crystal & system & theory & remark & height of the conduction valley at 0.21 of the Γ-to-Z distance above the conduction band minimum in the pristine host [eV] & Δ(E$_{valley}$ − E$_{CBM}$) on doping for the conduction valley at fraction 0.21 from Γ toward Z [eV] & energy of the conduction valley at R relative to the band edge in the undoped host [eV] & doping-induced change in the energy of the R-point electron valley above the conduction band edge [eV] \\
\hline
InAlP2 (P-4m2) with Si on 12.5% of the Al sites (1.4×10²¹ cm⁻³) & ordered alloy, periodic array of neutral dopants, at the undoped r2SCAN lattice, no spin-orbit coupling & TASK on r2SCAN geometries & not checked against measurements & 0.108 & -0.031 & 0.102 & 0.013 \\